First-principles data

According to GGA-PBEsol, rhombohedral Ga5N2P3 [R3m] has a bulk modulus of 104 GPa.

At the PET-OMat-S (machine-learned potential) level, Sr2MnTeO6 [Fm-3m] (remark: not the ground state) shows a bulk modulus of 114 GPa.

According to GGA-PBEsol, KNaIn2Br4 [P2/m] has a bulk modulus of 19 GPa.

According to MACE-MPA-0 (machine-learned potential), monoclinic C4Si3Ti [Cm] has a bulk modulus of 184 GPa.

According to GGA-PBEsol, hexagonal IrZn2 [P-62m] has a bulk modulus of 169 GPa.

At the GGA-PBEsol level, hexagonal BaOPoZn [P6_3mc] shows a bulk modulus of 44 GPa.

At the MACE-MPA-0 (machine-learned potential) level, orthorhombic Br4K3Na [Cmmm] shows a bulk modulus of 16 GPa.

At the PET-OMat-S (machine-learned potential) level, In2Al2AsSb3 [Pmm2] shows a bulk modulus of 45 GPa.

According to GGA-PBEsol, cubic Ca4LiN6P3 [Im-3m] has a bulk modulus of 69 GPa.

According to GGA-PBEsol, Ti2TaBi [P4/mmm] has a bulk modulus of 133 GPa.

According to PET-MAD-S 1.6+D3(BJ) (machine-learned potential), tetragonal Ag2Ba2H2SeTe [P4mm] has a bulk modulus of 39 GPa.

At the GGA-PBEsol level, tetragonal AgAlGa2La [I-4m2] shows a bulk modulus of 87 GPa.

At the PET-OMat-S (machine-learned potential) level, orthorhombic Ni3PtTa6 [Amm2] shows a bulk modulus of 197 GPa.

At the GGA-PBEsol level, NaLiBaSnO4 [I-4] shows a bulk modulus of 69 GPa.

According to r2SCAN meta-GGA, orthorhombic AgMg2Pt [Pmmm] has a bulk modulus of 93 GPa.

According to GGA-PBEsol, hexagonal AlRuY [P-6m2] has a bulk modulus of 108 GPa.